Simulation summary

Compound, Space group, System, Method, Remark, Substitution energy [eV]
triclinic WMo2AlN4, "P1, no. 1", "S on the N site (next to 1 Mo and 2 W), substituted fraction x = 1/12", GGA-PBE, -, -1.15
rhombohedral IGZO (InGaZnO4), "R3m, no. 160", "Mg on the Zn site, substituted fraction x = 1/7", LDA, doubtful: it includes the strain energy of another functional's geometry, -2.40